Computed values

Task: estimate the RPA+ on HSE06's orbitals result for diffusion of interstitial Fe in corundum Al₂O₃ (+3 charge state, unpaired electrons: 1) (remark: 1 of the search's elastic bands or relaxations gave no result, which could hide a lower path; If the spin changes on the way, to 3 unpaired electrons, the barrier in r2SCAN in the smaller cell could be as low as 3.35 eV; If the spin changes on the way, to 5 unpaired electrons, the barrier in r2SCAN could be as low as 2.87 eV; In HSE06 the form with 5 unpaired electrons is 0.38 eV lower, and its own barrier is 2.80 eV; this method missed its lab check).
Answer: migration barrier (along [0 0 1]) 3.82 eV